Computed values

According to r2SCAN+U, ScCrO3 (P213) has an average spin moment ms per Cr site including the moments it induces of 3 μB.